DFT results

PBEsol + spin-orbit coupling run on Hf4Al3 (P6/mmm) finished: temperature coefficient of resistivity at 300 K = 0.36 % per K, volume resistivity at 77 K = 3.9 uOhm cm, 8 nm wire resistivity at 300 K along the best of three axes = 20 uOhm cm, current-weighted carrier mean free path ℓ (300 K) = 9.6 nm, Drude scattering time τ at 300 K = 17 fs, κ_el at 300 K from the Wiedemann–Franz relation = 31 W/m-K
r²SCAN run on Ru2VGa (Fm-3m) finished: temperature coefficient of resistivity at 300 K = 0.38 % per K, volume resistivity at 77 K = 2.8 uOhm cm, 8 nm wire resistivity at 300 K along the best of three axes = 71 uOhm cm, current-weighted carrier mean free path ℓ (300 K) = 19 nm, Drude scattering time τ at 300 K = 44 fs, κ_el at 300 K from the Wiedemann–Franz relation = 30 W/m-K
PBEsol + spin-orbit coupling run on MgAu2Ga (P63/mmc) finished: temperature coefficient of resistivity at 300 K = 0.35 % per K, volume resistivity at 77 K = 1.9 uOhm cm, 8 nm wire resistivity at 300 K along the best of three axes = 18 uOhm cm, current-weighted carrier mean free path ℓ (300 K) = 16 nm, Drude scattering time τ at 300 K = 14 fs, κ_el at 300 K from the Wiedemann–Franz relation = 80 W/m-K
PBEsol + spin-orbit coupling run on α-PdBi2 (C2/m) finished: temperature coefficient of resistivity at 300 K = 0.34 % per K, volume resistivity at 77 K = 10 uOhm cm, 8 nm wire resistivity at 300 K along the best of three axes = 48 uOhm cm, current-weighted carrier mean free path ℓ (300 K) = 5.1 nm, Drude scattering time τ at 300 K = 8.0 fs, κ_el at 300 K from the Wiedemann–Franz relation = 17 W/m-K
r²SCAN run on TbPtSn (Pnma) finished: temperature coefficient of resistivity at 300 K = 0.34 % per K, volume resistivity at 77 K = 8.1 uOhm cm, 8 nm wire resistivity at 300 K along the best of three axes = 37 uOhm cm, current-weighted carrier mean free path ℓ (300 K) = 5.9 nm, Drude scattering time τ at 300 K = 8.8 fs, κ_el at 300 K from the Wiedemann–Franz relation = 19 W/m-K
r²SCAN run on Mg6In2N (Fm-3m) finished: temperature coefficient of resistivity at 300 K = 0.37 % per K, volume resistivity at 77 K = 2.3 uOhm cm, 8 nm wire resistivity at 300 K along the best of three axes = 27 uOhm cm, current-weighted carrier mean free path ℓ (300 K) = 9.7 nm, Drude scattering time τ at 300 K = 11 fs, κ_el at 300 K from the Wiedemann–Franz relation = 49 W/m-K
r²SCAN run on MgAg2Cd (Fm-3m) finished: temperature coefficient of resistivity at 300 K = 0.35 % per K, volume resistivity at 77 K = 0.94 uOhm cm, 8 nm wire resistivity at 300 K along the best of three axes = 15 uOhm cm, current-weighted carrier mean free path ℓ (300 K) = 22 nm, Drude scattering time τ at 300 K = 14 fs, κ_el at 300 K from the Wiedemann–Franz relation = 160 W/m-K
r²SCAN run on Cu6ZnGa (P-6m2) finished: temperature coefficient of resistivity at 300 K = 0.36 % per K, volume resistivity at 77 K = 0.71 uOhm cm, 8 nm wire resistivity at 300 K along the best of three axes = 11 uOhm cm, current-weighted carrier mean free path ℓ (300 K) = 21 nm, Drude scattering time τ at 300 K = 18 fs, κ_el at 300 K from the Wiedemann–Franz relation = 160 W/m-K
r²SCAN run on Mg2Rh4AlGe (P4/mmm) finished: temperature coefficient of resistivity at 300 K = 0.38 % per K, volume resistivity at 77 K = 0.49 uOhm cm, 8 nm wire resistivity at 300 K along the best of three axes = 27 uOhm cm, current-weighted carrier mean free path ℓ (300 K) = 58 nm, Drude scattering time τ at 300 K = 60 fs, κ_el at 300 K from the Wiedemann–Franz relation = 190 W/m-K
r²SCAN run on Tm2Au2Sn (P42/mnm) finished: temperature coefficient of resistivity at 300 K = 0.34 % per K, volume resistivity at 77 K = 8.8 uOhm cm, 8 nm wire resistivity at 300 K along the best of three axes = 42 uOhm cm, current-weighted carrier mean free path ℓ (300 K) = 9.7 nm, Drude scattering time τ at 300 K = 11 fs, κ_el at 300 K from the Wiedemann–Franz relation = 19 W/m-K
PBEsol + spin-orbit coupling run on indium antimony telluride (Immm) finished: temperature coefficient of resistivity at 300 K = 0.34 % per K, volume resistivity at 77 K = 3.3 uOhm cm, 8 nm wire resistivity at 300 K along the best of three axes = 25 uOhm cm, current-weighted carrier mean free path ℓ (300 K) = 11 nm, Drude scattering time τ at 300 K = 9.1 fs, κ_el at 300 K from the Wiedemann–Franz relation = 47 W/m-K
r²SCAN run on D022 tantalum trialuminide (I4/mmm) finished: temperature coefficient of resistivity at 300 K = 0.42 % per K, volume resistivity at 77 K = 2.0 uOhm cm, 8 nm wire resistivity at 300 K along the best of three axes = 79 uOhm cm, current-weighted carrier mean free path ℓ (300 K) = 33 nm, Drude scattering time τ at 300 K = 53 fs, κ_el at 300 K from the Wiedemann–Franz relation = 30 W/m-K
r²SCAN run on Ca2Pt3CuSi4 (P-4m2) finished: temperature coefficient of resistivity at 300 K = 0.36 % per K, volume resistivity at 77 K = 5.1 uOhm cm, 8 nm wire resistivity at 300 K along the best of three axes = 32 uOhm cm, current-weighted carrier mean free path ℓ (300 K) = 5.3 nm, Drude scattering time τ at 300 K = 7.2 fs, κ_el at 300 K from the Wiedemann–Franz relation = 26 W/m-K
r²SCAN run on Ti3N (P6322) finished: temperature coefficient of resistivity at 300 K = 0.39 % per K, volume resistivity at 77 K = 10 uOhm cm, 8 nm wire resistivity at 300 K along the best of three axes = 65 uOhm cm, current-weighted carrier mean free path ℓ (300 K) = 4.6 nm, Drude scattering time τ at 300 K = 16 fs, κ_el at 300 K from the Wiedemann–Franz relation = 8.5 W/m-K
r²SCAN run on Ca3AuIn3Ge2 (P-62m) finished: temperature coefficient of resistivity at 300 K = 0.35 % per K, volume resistivity at 77 K = 4.3 uOhm cm, 8 nm wire resistivity at 300 K along the best of three axes = 62 uOhm cm, current-weighted carrier mean free path ℓ (300 K) = 18 nm, Drude scattering time τ at 300 K = 24 fs, κ_el at 300 K from the Wiedemann–Franz relation = 31 W/m-K
r²SCAN run on Cu2HfIn (Fm-3m) finished: temperature coefficient of resistivity at 300 K = 0.35 % per K, volume resistivity at 77 K = 2.5 uOhm cm, 8 nm wire resistivity at 300 K along the best of three axes = 23 uOhm cm, current-weighted carrier mean free path ℓ (300 K) = 10 nm, Drude scattering time τ at 300 K = 12 fs, κ_el at 300 K from the Wiedemann–Franz relation = 58 W/m-K
r²SCAN run on WMo (Fd-3m) finished: temperature coefficient of resistivity at 300 K = 0.38 % per K, volume resistivity at 77 K = 0.72 uOhm cm, 8 nm wire resistivity at 300 K along the best of three axes = 18 uOhm cm, current-weighted carrier mean free path ℓ (300 K) = 15 nm, Drude scattering time τ at 300 K = 14 fs, κ_el at 300 K from the Wiedemann–Franz relation = 120 W/m-K
r²SCAN run on Ca4PtZn3 (Pmm2) finished: temperature coefficient of resistivity at 300 K = 0.35 % per K, volume resistivity at 77 K = 5.7 uOhm cm, 8 nm wire resistivity at 300 K along the best of three axes = 26 uOhm cm, current-weighted carrier mean free path ℓ (300 K) = 6.4 nm, Drude scattering time τ at 300 K = 11 fs, κ_el at 300 K from the Wiedemann–Franz relation = 25 W/m-K
r²SCAN run on ScS (P63/mmc) finished: temperature coefficient of resistivity at 300 K = 0.39 % per K, volume resistivity at 77 K = 5.1 uOhm cm, 8 nm wire resistivity at 300 K along the best of three axes = 56 uOhm cm, current-weighted carrier mean free path ℓ (300 K) = 6.4 nm, Drude scattering time τ at 300 K = 13 fs, κ_el at 300 K from the Wiedemann–Franz relation = 16 W/m-K
r²SCAN run on TiCoGa5 (P4/mmm) finished: temperature coefficient of resistivity at 300 K = 0.36 % per K, volume resistivity at 77 K = 2.9 uOhm cm, 8 nm wire resistivity at 300 K along the best of three axes = 28 uOhm cm, current-weighted carrier mean free path ℓ (300 K) = 7.9 nm, Drude scattering time τ at 300 K = 11 fs, κ_el at 300 K from the Wiedemann–Franz relation = 38 W/m-K
r²SCAN run on α-diplatinum silicide finished: temperature coefficient of resistivity at 300 K = 0.36 % per K, volume resistivity at 77 K = 0.79 uOhm cm, 8 nm wire resistivity at 300 K along the best of three axes = 11 uOhm cm, current-weighted carrier mean free path ℓ (300 K) = 36 nm, Drude scattering time τ at 300 K = 21 fs, κ_el at 300 K from the Wiedemann–Franz relation = 170 W/m-K
r²SCAN run on HfGeS (P4/nmm) finished: temperature coefficient of resistivity at 300 K = 0.37 % per K, volume resistivity at 77 K = 2.8 uOhm cm, 8 nm wire resistivity at 300 K along the best of three axes = 55 uOhm cm, current-weighted carrier mean free path ℓ (300 K) = 19 nm, Drude scattering time τ at 300 K = 24 fs, κ_el at 300 K from the Wiedemann–Franz relation = 34 W/m-K
r²SCAN run on BaSn3 (P63/mmc) finished: temperature coefficient of resistivity at 300 K = 0.34 % per K, volume resistivity at 77 K = 9.7 uOhm cm, 8 nm wire resistivity at 300 K along the best of three axes = 21 uOhm cm, current-weighted carrier mean free path ℓ (300 K) = 4.9 nm, Drude scattering time τ at 300 K = 4.2 fs, κ_el at 300 K from the Wiedemann–Franz relation = 17 W/m-K
r²SCAN run on Ru (P63/mmc) finished: temperature coefficient of resistivity at 300 K = 0.37 % per K, volume resistivity at 77 K = 2.1 uOhm cm, 8 nm wire resistivity at 300 K along the best of three axes = 19 uOhm cm, current-weighted carrier mean free path ℓ (300 K) = 3.9 nm, Drude scattering time τ at 300 K = 4.6 fs, κ_el at 300 K from the Wiedemann–Franz relation = 50 W/m-K
r²SCAN run on Sc2CoNiAl (Imm2) finished: temperature coefficient of resistivity at 300 K = 0.37 % per K, volume resistivity at 77 K = 3.3 uOhm cm, 8 nm wire resistivity at 300 K along the best of three axes = 17 uOhm cm, current-weighted carrier mean free path ℓ (300 K) = 4.9 nm, Drude scattering time τ at 300 K = 11 fs, κ_el at 300 K from the Wiedemann–Franz relation = 30 W/m-K
r²SCAN run on Sc2O (I41/amd) finished: temperature coefficient of resistivity at 300 K = 0.41 % per K, volume resistivity at 77 K = 4.8 uOhm cm, 8 nm wire resistivity at 300 K along the best of three axes = 56 uOhm cm, current-weighted carrier mean free path ℓ (300 K) = 5.2 nm, Drude scattering time τ at 300 K = 14 fs, κ_el at 300 K from the Wiedemann–Franz relation = 14 W/m-K
PBEsol run on tetragonal Nb3Si finished: temperature coefficient of resistivity at 300 K = 0.37 % per K, volume resistivity at 77 K = 16 uOhm cm, 8 nm wire resistivity at 300 K along the best of three axes = 140 uOhm cm, current-weighted carrier mean free path ℓ (300 K) = 2.7 nm, Drude scattering time τ at 300 K = 9.8 fs, κ_el at 300 K from the Wiedemann–Franz relation = 6.6 W/m-K
r²SCAN run on ScMo (P4/nmm) finished: temperature coefficient of resistivity at 300 K = 0.37 % per K, volume resistivity at 77 K = 2.4 uOhm cm, 8 nm wire resistivity at 300 K along the best of three axes = 28 uOhm cm, current-weighted carrier mean free path ℓ (300 K) = 7.7 nm, Drude scattering time τ at 300 K = 17 fs, κ_el at 300 K from the Wiedemann–Franz relation = 39 W/m-K
PBEsol + spin-orbit coupling run on LaSn2 (Cmmm) finished: temperature coefficient of resistivity at 300 K = 0.34 % per K, volume resistivity at 77 K = 8.0 uOhm cm, 8 nm wire resistivity at 300 K along the best of three axes = 46 uOhm cm, current-weighted carrier mean free path ℓ (300 K) = 5.0 nm, Drude scattering time τ at 300 K = 7.7 fs, κ_el at 300 K from the Wiedemann–Franz relation = 20 W/m-K
PBEsol + spin-orbit coupling run on Ta4N5 (I4/m) finished: temperature coefficient of resistivity at 300 K = 0.39 % per K, volume resistivity at 77 K = 5.6 uOhm cm, 8 nm wire resistivity at 300 K along the best of three axes = 22 uOhm cm, current-weighted carrier mean free path ℓ (300 K) = 4.6 nm, Drude scattering time τ at 300 K = 4.5 fs, κ_el at 300 K from the Wiedemann–Franz relation = 20 W/m-K
PBEsol + spin-orbit coupling run on Mg2PtAg (Fm-3m) finished: temperature coefficient of resistivity at 300 K = 0.35 % per K, volume resistivity at 77 K = 1.1 uOhm cm, 8 nm wire resistivity at 300 K along the best of three axes = 18 uOhm cm, current-weighted carrier mean free path ℓ (300 K) = 20 nm, Drude scattering time τ at 300 K = 17 fs, κ_el at 300 K from the Wiedemann–Franz relation = 130 W/m-K
PBEsol + spin-orbit coupling run on famatinite-type Cu3SbSe4 finished: temperature coefficient of resistivity at 300 K = 0.35 % per K, volume resistivity at 77 K = 12 uOhm cm, current-weighted carrier mean free path ℓ (300 K) = 7.0 nm, Drude scattering time τ at 300 K = 16 fs, κ_el at 300 K from the Wiedemann–Franz relation = 12 W/m-K, free-carrier plasma frequency = 2.2 eV